Relaxed structures from a DFT study of cyclo[CH2CH2CH2CH2CH2CH2CH2CH] adsorbed on Ir(100)

They can include metastable forms and reference structures, such as a clean host or a free molecule. Learned potentials proposed many of the starting structures, and made any amorphous part.

A slab (C8H15Ir80), relaxed in rev-vdW-DF2 with the first 48 atoms held:
103
Lattice="10.9144 0 0 0 10.9144 0 0 0 27.5" pbc="T T F"
Ir 0 0 6
Ir 2.729 0 6
Ir 5.457 0 6
Ir 8.186 0 6
Ir 0 2.729 6
Ir 2.729 2.729 6
Ir 5.457 2.729 6
Ir 8.186 2.729 6
Ir 0 5.457 6
Ir 2.729 5.457 6
Ir 5.457 5.457 6
Ir 8.186 5.457 6
Ir 0 8.186 6
Ir 2.729 8.186 6
Ir 5.457 8.186 6
Ir 8.186 8.186 6
Ir 1.364 1.364 7.929
Ir 4.093 1.364 7.929
Ir 6.822 1.364 7.929
Ir 9.55 1.364 7.929
Ir 1.364 4.093 7.929
Ir 4.093 4.093 7.929
Ir 6.822 4.093 7.929
Ir 9.55 4.093 7.929
Ir 1.364 6.822 7.929
Ir 4.093 6.822 7.929
Ir 6.822 6.822 7.929
Ir 9.55 6.822 7.929
Ir 1.364 9.55 7.929
Ir 4.093 9.55 7.929
Ir 6.822 9.55 7.929
Ir 9.55 9.55 7.929
Ir 0 0 9.859
Ir 2.729 0 9.859
Ir 5.457 0 9.859
Ir 8.186 0 9.859
Ir 0 2.729 9.859
Ir 2.729 2.729 9.859
Ir 5.457 2.729 9.859
Ir 8.186 2.729 9.859
Ir 0 5.457 9.859
Ir 2.729 5.457 9.859
Ir 5.457 5.457 9.859
Ir 8.186 5.457 9.859
Ir 0 8.186 9.859
Ir 2.729 8.186 9.859
Ir 5.457 8.186 9.859
Ir 8.186 8.186 9.859
Ir 1.371 1.363 11.841
Ir 4.086 1.355 11.842
Ir 6.816 1.363 11.815
Ir 9.548 1.367 11.81
Ir 1.365 4.091 11.819
Ir 4.087 4.085 11.819
Ir 6.822 4.096 11.812
Ir 9.549 4.1 11.811
Ir 1.363 6.825 11.819
Ir 4.093 6.823 11.813
Ir 6.825 6.821 11.815
Ir 9.549 6.82 11.815
Ir 6.819 9.549 11.816
Ir 9.548 9.545 11.811
Ir 1.372 9.556 11.836
Ir 4.09 9.553 11.835
Ir 8.193 0.001 13.63
Ir 10.892 -0.001 13.626
Ir 5.473 2.744 13.636
Ir 8.184 2.728 13.636
Ir 10.891 2.738 13.631
Ir -0.001 5.458 13.64
Ir 2.729 5.469 13.637
Ir 5.457 5.458 13.637
Ir 8.185 5.457 13.639
Ir 2.731 8.177 13.643
Ir 5.463 8.17 13.633
Ir 8.185 8.186 13.639
Ir 10.91 8.184 13.638
Ir 2.717 0.004 13.738
Ir 2.744 2.763 13.669
Ir 5.482 10.912 13.654
H 5.495 10.762 15.633
H 2.772 2.342 15.738
C 2.526 0.144 15.885
H 1.103 1.727 15.897
H 1.632 10.424 16.024
H 4.921 2.15 16.214
C 2.126 1.566 16.277
H 3.679 9.33 16.41
C 5.051 0.032 16.674
C 3.635 10.395 16.701
C 5.298 1.495 17.026
H 6.389 1.65 17.028
H 5.688 10.3 17.303
H 3.539 3.601 17.626
C 2.149 1.964 17.773
H 3.296 10.392 17.757
H 1.276 2.616 17.939
C 3.383 2.718 18.275
H 1.974 1.061 18.386
C 4.703 1.946 18.373
H 5.431 2.604 18.874
H 4.578 1.075 19.042
H 3.144 3.118 19.275

A slab (C8H15Ir80), relaxed in rev-vdW-DF2 with the first 48 atoms held:
103
Lattice="10.9144 0 0 0 10.9144 0 0 0 27.5" pbc="T T F"
Ir 0 0 6
Ir 2.729 0 6
Ir 5.457 0 6
Ir 8.186 0 6
Ir 0 2.729 6
Ir 2.729 2.729 6
Ir 5.457 2.729 6
Ir 8.186 2.729 6
Ir 0 5.457 6
Ir 2.729 5.457 6
Ir 5.457 5.457 6
Ir 8.186 5.457 6
Ir 0 8.186 6
Ir 2.729 8.186 6
Ir 5.457 8.186 6
Ir 8.186 8.186 6
Ir 1.364 1.364 7.929
Ir 4.093 1.364 7.929
Ir 6.822 1.364 7.929
Ir 9.55 1.364 7.929
Ir 1.364 4.093 7.929
Ir 4.093 4.093 7.929
Ir 6.822 4.093 7.929
Ir 9.55 4.093 7.929
Ir 1.364 6.822 7.929
Ir 4.093 6.822 7.929
Ir 6.822 6.822 7.929
Ir 9.55 6.822 7.929
Ir 1.364 9.55 7.929
Ir 4.093 9.55 7.929
Ir 6.822 9.55 7.929
Ir 9.55 9.55 7.929
Ir 0 0 9.859
Ir 2.729 0 9.859
Ir 5.457 0 9.859
Ir 8.186 0 9.859
Ir 0 2.729 9.859
Ir 2.729 2.729 9.859
Ir 5.457 2.729 9.859
Ir 8.186 2.729 9.859
Ir 0 5.457 9.859
Ir 2.729 5.457 9.859
Ir 5.457 5.457 9.859
Ir 8.186 5.457 9.859
Ir 0 8.186 9.859
Ir 2.729 8.186 9.859
Ir 5.457 8.186 9.859
Ir 8.186 8.186 9.859
Ir 1.364 1.367 11.815
Ir 4.092 1.368 11.811
Ir 6.821 1.359 11.83
Ir 9.553 1.363 11.833
Ir 1.365 4.1 11.809
Ir 4.093 4.102 11.809
Ir 6.83 4.086 11.829
Ir 9.544 4.089 11.826
Ir 1.367 6.824 11.816
Ir 4.092 6.824 11.818
Ir 6.822 6.823 11.819
Ir 9.55 6.824 11.819
Ir 4.095 9.55 11.815
Ir 1.361 9.552 11.817
Ir 6.823 9.551 11.826
Ir 9.548 9.553 11.827
Ir 2.734 0.004 13.636
Ir 2.732 2.731 13.634
Ir 5.435 2.74 13.63
Ir 0.028 2.752 13.636
Ir 0.002 5.463 13.638
Ir 2.729 5.459 13.64
Ir 5.455 5.46 13.64
Ir 8.187 5.475 13.644
Ir 0.002 8.179 13.638
Ir 2.729 8.189 13.638
Ir 5.455 8.182 13.639
Ir 8.186 8.19 13.646
Ir 5.437 10.911 13.639
Ir 8.178 2.754 13.681
Ir 0.024 10.902 13.651
Ir 8.189 10.909 13.705
H 8.141 2.048 15.466
C 8.244 0.884 15.624
H 10.34 0.212 15.68
H 6.099 0.812 15.904
H 10.439 2.626 16.041
C 9.571 0.69 16.367
C 7.018 0.516 16.461
H 6.988 10.329 16.545
H 8.24 3.699 16.551
C 10.25 1.949 16.913
H 9.429 10.844 17.155
H 0.338 1.658 17.271
H 6.099 3.039 17.34
C 8.215 3.433 17.623
C 6.958 1.124 17.869
C 6.925 2.653 17.965
C 9.548 2.766 18.008
H 8.148 4.403 18.142
H 6.043 0.732 18.343
H 10.261 3.555 18.296
H 7.792 0.728 18.474
H 9.419 2.143 18.911
H 6.652 2.897 19.006

A slab (C8H15Ir80), relaxed in rev-vdW-DF2 with the first 48 atoms held:
103
Lattice="10.9144 0 0 0 10.9144 0 0 0 27.5" pbc="T T F"
Ir 0 0 6
Ir 2.729 0 6
Ir 5.457 0 6
Ir 8.186 0 6
Ir 0 2.729 6
Ir 2.729 2.729 6
Ir 5.457 2.729 6
Ir 8.186 2.729 6
Ir 0 5.457 6
Ir 2.729 5.457 6
Ir 5.457 5.457 6
Ir 8.186 5.457 6
Ir 0 8.186 6
Ir 2.729 8.186 6
Ir 5.457 8.186 6
Ir 8.186 8.186 6
Ir 1.364 1.364 7.929
Ir 4.093 1.364 7.929
Ir 6.822 1.364 7.929
Ir 9.55 1.364 7.929
Ir 1.364 4.093 7.929
Ir 4.093 4.093 7.929
Ir 6.822 4.093 7.929
Ir 9.55 4.093 7.929
Ir 1.364 6.822 7.929
Ir 4.093 6.822 7.929
Ir 6.822 6.822 7.929
Ir 9.55 6.822 7.929
Ir 1.364 9.55 7.929
Ir 4.093 9.55 7.929
Ir 6.822 9.55 7.929
Ir 9.55 9.55 7.929
Ir 0 0 9.859
Ir 2.729 0 9.859
Ir 5.457 0 9.859
Ir 8.186 0 9.859
Ir 0 2.729 9.859
Ir 2.729 2.729 9.859
Ir 5.457 2.729 9.859
Ir 8.186 2.729 9.859
Ir 0 5.457 9.859
Ir 2.729 5.457 9.859
Ir 5.457 5.457 9.859
Ir 8.186 5.457 9.859
Ir 0 8.186 9.859
Ir 2.729 8.186 9.859
Ir 5.457 8.186 9.859
Ir 8.186 8.186 9.859
Ir 1.365 1.367 11.816
Ir 4.093 1.364 11.832
Ir 6.819 1.363 11.832
Ir 9.552 1.366 11.815
Ir 1.363 4.096 11.815
Ir 4.095 4.09 11.822
Ir 6.821 4.089 11.822
Ir 9.552 4.097 11.814
Ir 1.363 6.819 11.815
Ir 4.095 6.824 11.821
Ir 6.821 6.825 11.821
Ir 9.553 6.817 11.815
Ir 1.365 9.547 11.816
Ir 9.553 9.548 11.815
Ir 4.093 9.55 11.832
Ir 6.819 9.552 11.832
Ir 0.006 0 13.638
Ir 2.718 0 13.64
Ir 8.205 0 13.633
Ir 0 2.73 13.637
Ir 2.715 2.733 13.636
Ir 8.2 2.731 13.637
Ir 0.001 5.457 13.641
Ir 2.728 5.457 13.64
Ir 5.458 5.458 13.64
Ir 8.187 5.457 13.641
Ir 0 8.184 13.637
Ir 2.716 8.182 13.636
Ir 8.199 8.183 13.637
Ir 5.456 0 13.689
Ir 5.462 2.749 13.66
Ir 5.461 8.167 13.658
H 5.488 2.163 15.739
C 5.691 0.014 15.801
H 5.51 8.779 15.775
H 6.796 0.021 15.866
H 4.067 1.324 16.401
C 5.17 1.301 16.411
H 4.08 9.613 16.424
C 5.183 9.645 16.432
H 7.756 1.455 17.053
H 7.771 9.533 17.079
C 5.718 1.647 17.811
C 5.734 9.334 17.84
C 7.22 1.374 18.017
H 5.507 2.715 17.979
H 5.534 8.266 18.029
C 7.233 9.625 18.041
H 5.133 1.106 18.574
H 7.635 2.18 18.642
H 5.143 9.883 18.593
C 7.571 0.05 18.718
H 7.656 8.835 18.681
H 8.656 0.057 18.918
H 7.082 0.057 19.71

A slab (C8H15Ir80), relaxed in rev-vdW-DF2 with the first 48 atoms held:
103
Lattice="10.9144 0 0 0 10.9144 0 0 0 27.5" pbc="T T F"
Ir 0 0 6
Ir 2.729 0 6
Ir 5.457 0 6
Ir 8.186 0 6
Ir 0 2.729 6
Ir 2.729 2.729 6
Ir 5.457 2.729 6
Ir 8.186 2.729 6
Ir 0 5.457 6
Ir 2.729 5.457 6
Ir 5.457 5.457 6
Ir 8.186 5.457 6
Ir 0 8.186 6
Ir 2.729 8.186 6
Ir 5.457 8.186 6
Ir 8.186 8.186 6
Ir 1.364 1.364 7.929
Ir 4.093 1.364 7.929
Ir 6.822 1.364 7.929
Ir 9.55 1.364 7.929
Ir 1.364 4.093 7.929
Ir 4.093 4.093 7.929
Ir 6.822 4.093 7.929
Ir 9.55 4.093 7.929
Ir 1.364 6.822 7.929
Ir 4.093 6.822 7.929
Ir 6.822 6.822 7.929
Ir 9.55 6.822 7.929
Ir 1.364 9.55 7.929
Ir 4.093 9.55 7.929
Ir 6.822 9.55 7.929
Ir 9.55 9.55 7.929
Ir 0 0 9.859
Ir 2.729 0 9.859
Ir 5.457 0 9.859
Ir 8.186 0 9.859
Ir 0 2.729 9.859
Ir 2.729 2.729 9.859
Ir 5.457 2.729 9.859
Ir 8.186 2.729 9.859
Ir 0 5.457 9.859
Ir 2.729 5.457 9.859
Ir 5.457 5.457 9.859
Ir 8.186 5.457 9.859
Ir 0 8.186 9.859
Ir 2.729 8.186 9.859
Ir 5.457 8.186 9.859
Ir 8.186 8.186 9.859
Ir 1.367 1.362 11.817
Ir 4.094 1.367 11.816
Ir 6.824 1.365 11.814
Ir 9.557 1.365 11.809
Ir 1.365 4.094 11.82
Ir 4.095 4.095 11.825
Ir 6.82 4.091 11.832
Ir 9.543 4.101 11.829
Ir 1.365 6.821 11.82
Ir 4.095 6.819 11.826
Ir 6.817 6.823 11.83
Ir 9.542 6.813 11.829
Ir 4.093 9.547 11.816
Ir 1.367 9.551 11.818
Ir 6.824 9.551 11.811
Ir 9.559 9.55 11.808
Ir 0.001 0 13.639
Ir 2.732 -0.001 13.638
Ir 0.005 2.726 13.638
Ir 2.723 2.727 13.639
Ir 5.444 2.705 13.647
Ir 8.207 2.698 13.637
Ir 0.017 5.457 13.646
Ir 2.734 5.457 13.646
Ir 0.004 8.189 13.639
Ir 2.724 8.187 13.639
Ir 5.452 8.208 13.643
Ir 8.201 8.211 13.628
Ir 5.461 10.912 13.636
Ir 8.188 10.911 13.633
Ir 5.448 5.453 13.703
Ir 8.212 5.467 13.694
H 7.591 5.542 15.451
C 6.404 5.427 15.587
H 5.732 3.331 15.675
H 6.081 7.568 15.747
H 8.012 2.975 16.006
C 6.219 4.107 16.345
C 6.056 6.669 16.417
H 5.005 6.566 16.741
C 7.489 3.44 16.884
H 8.892 5.09 16.898
H 5.466 4.264 17.134
H 7.989 7.138 17.286
H 7.193 2.591 17.525
C 8.509 4.326 17.598
C 6.948 7 17.627
H 9.386 3.698 17.826
H 6.619 7.99 17.981
H 5.923 5.458 18.764
C 6.884 5.997 18.798
C 8.053 5.002 18.894
H 8.927 5.538 19.303
H 7.797 4.228 19.639
H 6.859 6.562 19.744

A slab (C8H15Ir80), relaxed in rev-vdW-DF2 with the first 48 atoms held:
103
Lattice="10.9144 0 0 0 10.9144 0 0 0 27.5" pbc="T T F"
Ir 0 0 6
Ir 2.729 0 6
Ir 5.457 0 6
Ir 8.186 0 6
Ir 0 2.729 6
Ir 2.729 2.729 6
Ir 5.457 2.729 6
Ir 8.186 2.729 6
Ir 0 5.457 6
Ir 2.729 5.457 6
Ir 5.457 5.457 6
Ir 8.186 5.457 6
Ir 0 8.186 6
Ir 2.729 8.186 6
Ir 5.457 8.186 6
Ir 8.186 8.186 6
Ir 1.364 1.364 7.929
Ir 4.093 1.364 7.929
Ir 6.822 1.364 7.929
Ir 9.55 1.364 7.929
Ir 1.364 4.093 7.929
Ir 4.093 4.093 7.929
Ir 6.822 4.093 7.929
Ir 9.55 4.093 7.929
Ir 1.364 6.822 7.929
Ir 4.093 6.822 7.929
Ir 6.822 6.822 7.929
Ir 9.55 6.822 7.929
Ir 1.364 9.55 7.929
Ir 4.093 9.55 7.929
Ir 6.822 9.55 7.929
Ir 9.55 9.55 7.929
Ir 0 0 9.859
Ir 2.729 0 9.859
Ir 5.457 0 9.859
Ir 8.186 0 9.859
Ir 0 2.729 9.859
Ir 2.729 2.729 9.859
Ir 5.457 2.729 9.859
Ir 8.186 2.729 9.859
Ir 0 5.457 9.859
Ir 2.729 5.457 9.859
Ir 5.457 5.457 9.859
Ir 8.186 5.457 9.859
Ir 0 8.186 9.859
Ir 2.729 8.186 9.859
Ir 5.457 8.186 9.859
Ir 8.186 8.186 9.859
Ir 1.368 1.36 11.833
Ir 4.092 1.361 11.834
Ir 6.821 1.367 11.816
Ir 9.548 1.367 11.815
Ir 1.362 4.092 11.818
Ir 4.094 4.093 11.816
Ir 6.824 4.095 11.815
Ir 9.548 4.095 11.816
Ir 1.367 6.827 11.823
Ir 4.089 6.827 11.822
Ir 6.822 6.818 11.814
Ir 9.549 6.816 11.813
Ir 6.819 9.549 11.815
Ir 9.549 9.549 11.814
Ir 1.365 9.553 11.834
Ir 4.09 9.555 11.836
Ir 8.182 0 13.637
Ir 2.726 2.743 13.639
Ir 5.466 2.736 13.635
Ir 8.186 2.73 13.638
Ir 10.91 2.73 13.639
Ir 2.729 5.445 13.638
Ir -0.001 5.457 13.64
Ir 5.458 5.457 13.64
Ir 8.186 5.457 13.64
Ir 5.473 8.181 13.636
Ir 8.186 8.185 13.636
Ir 10.897 8.182 13.636
Ir 5.473 10.911 13.644
Ir 10.893 10.913 13.634
Ir 2.729 8.163 13.667
Ir 2.731 10.912 13.707
H 2.716 8.609 15.541
C 2.587 10.832 15.842
H 1.548 0.271 15.949
H 4.575 0.703 16.179
H 3.3 1.929 16.167
C 2.688 9.416 16.381
C 3.536 0.903 16.517
H 0.585 9.087 16.646
H 3.665 9.241 16.863
C 1.508 8.96 17.244
H 1.612 7.877 17.424
H 0.475 0.48 17.588
C 3.516 0.87 18.053
H 4.28 1.585 18.402
H 1.881 2.237 18.419
H 3.861 10.795 18.401
C 0.999 0.262 18.533
C 1.327 9.672 18.596
C 2.188 1.223 18.731
H 0.5 9.15 19.104
H 2.216 9.502 19.23
H 0.265 0.495 19.321
H 2.392 1.29 19.814
